Calculated properties

The ($\mathrm{Y_{Zr}}$–$\mathrm{Ge_{Zr}}$) defect complex in m-zirconium oxide (charge 0, spin 1/2, about C1 symmetry, nucleus: Ge with 6 O at 1.86 to 2.02 Å, part of the defect, 2.87 Å from the atom with the most spin) was studied in DD-PBE0 on HSE06 geometries (remark: a lower, rearranged state exists; the isotropic part lacks core polarization), where its isotropic ⁷³Ge hyperfine coupling a equals 4.95 MHz and its axial ⁷³Ge hyperfine coupling b (A∥ = a + 2b) equals 0.18 MHz.
Within r2SCAN+rVV10, the reaction O-H* + FeCp2 → O-Fe(C5H5)* + CpH (first ligand exchange) on hydroxylated monoclinic-phase HfO$_{2}$ (-111), OH site density 2.3 per nm² terminal plus 2.3 per nm² bridging (in-plane supercell area 1.31 nm²) is found to have a zero-point correction to the adsorption energy before reaction of 0.01 eV and a zero-point correction to the reaction energy (from the separated reactants to the separated products) of -0.09 eV.
Cl trapped at a vacancy in V [Im-3m] (Cl next to 10 V, including the vacancy's formation, Cl taken from Cl2 gas) was studied in RPBE on rescaled r2SCAN geometries (remark: not checked against measurements; run without spin, though r2SCAN would give the crystal moments), where its solution energy (without zero-point energy) equals 1.50 eV and its solution energy (with zero-point energy from r2SCAN) equals 1.52 eV.
Within r2SCAN+rVV10, the point defect $\mathrm{K_{i}}$ in rhombohedral antimony tritelluride is found to have a distance from the K atom to its nearest neighbour, Te (charge +1) of 3.12 Å.
A surface Mo atom (bonded to 10 Mo, and to Ru of the adsorbate; 0.1 Å above the adsorbate-free surface's top heavy atom; one of 3 alike) beside intact adsorbed Ru(EtCp)2 on bare Mo(110) (coverage 0.89 per nm²) was studied in PBEsol ΔSCF on r2SCAN+rVV10 geometries (remark: its lab check passed, but had no case like this; partly dissociated, with a bond stretched by over 18%), where its core-level Mo 3d5/2 binding energy (from the Fermi level, calibrated to one measured line) equals 227.73 eV and its core-level Mo 3d5/2 binding-energy shift (relative to the substrate's own line) equals -0.17 eV.
A surface W atom (bonded to 10 W, and to Zn of the adsorbate; level with the adsorbate-free surface's top heavy atom; one of 3 alike) beside intact adsorbed ZnEt2 on clean W(110) (adsorbate coverage of 0.88 per nm²) was studied in r2SCAN on r2SCAN+rVV10 geometries (remark: at best metastable, as a reacted form is lower), where its Bader charge of W (ground state) equals 0.00 e and its Bader charge of W (with the core hole, counting its charge) equals -0.61 e.
a near-interface V_As in a pseudomorphic In$_{0.5}$Al$_{0.5}$As/In$_{0.5}$Ga$_{0.5}$As(001) heterostructure (5.1 Å from interface 1 on the In$_{0.5}$Al$_{0.5}$As side, at a site with 2 Al and 2 In nearest neighbours) was studied in HSE (remark: one site in one model; one charge is only metastable; includes a wider rearrangement of the stack; this method missed its lab check), where its transition level above valence band of In0.5Ga0.5As (-1/-2) equals 1.31 eV, its transition level below conduction band of In0.5Ga0.5As (-1/-2) equals -0.79 eV, its transition level above valence band of In0.5Al0.5As (-1/-2) equals 1.53 eV and its transition level below conduction band of In0.5Al0.5As (-1/-2) equals -0.20 eV.
a shorted capacitor of tetragonal (P4mm) BaTiO3 (001) between Pt(001) electrodes (25 cation planes thick, ending in BaO, fcc Pt strained to fit the film, abrupt single-domain model) was studied in r2SCAN+rVV10 (remark: not checked against measurements), where its lower principal strain of the electrode to fit the film (positive if tensile) equals 0.8 % and its higher principal strain of the electrode to fit the film (positive if tensile) equals 0.8 %.
an intact Si–O bond near the interface of monoclinic-phase HfO$_{2}$(001) on amorphous SiO$_{2}$ (0.6 Å into the amorphous SiO2 from interface 1, total charge 0, reaction: Si-O + HF → Si-F + H-O) was studied in RPBE (remark: one path at one site in one model; the bonds that change differ from those named; an end point may not be fully relaxed; not checked against measurements), where its energy of the initial state relative to the neutral site alone and HF in the gas equals -0.08 eV and its energy of the transition state relative to the neutral site alone and HF in the gas equals 1.74 eV.
Within GGA-PBEsol, the band of the Si-O stretch of OH bonded to Si (mixed with the bend of OH bonded to Si; the lower in wavenumber of 2 such; one mode per cell) at the reacting site after the step O-HfCl3* + H2O → O-HfCl2(OH)* + HCl (earlier: HfCl4 binds at O-H and loses Cl as HCl) on low-cristobalite SiO$_{2}$(101) (single-silanol coverage: 4.9 nm⁻²) (1.6 nm² per periodic cell) (remark: not checked against measurements; the product may have lower forms; rough, from few k-points) is found to have an infrared intensity (per cell, summed over both in-plane directions) of 74 km/mol.
oxygen interstitial (O_i) in low-density amorphous InGaZnO$_{4}$, density 5.53 g/cc (averaged over sites) was studied in r2SCAN + transition-state theory (remark: a learned potential made the glass; not checked against measurements; it may sooner change its charge at most sites; a lower hop is often missed), where its log10 of the lowest-barrier hop's rate per second (charge 0, the O-O bond passes to another pair of O, at 100 °C) equals -2.0, its log10 of the lowest-barrier hop's rate per second (charge 0, the O-O bond passes to another pair of O, at 250 °C) equals 2.3 and its log10 of the lowest-barrier hop's rate per second (charge 0, the O-O bond passes to another pair of O, at 400 °C) equals 4.7.
the reaction SiH4* + Cl* → SiH3* + HCl* on Si-terminated PtSi(011) (axes b < a < c) precovered with 6.3 Cl per nm² (1.58 nm² cell) was studied in rev-vdW-DF2 (remark: not checked against measurements; the layer rearranges into a higher form than its reference, and a lower one may exist; the surface itself rearranges), where its reaction energy (each species adsorbed separately) equals -0.09 eV.